Calculated properties

1. beta-Sn in I41/amd: r2SCAN meta-GGA mean Bader basin volume (Sn) 27.6 Å³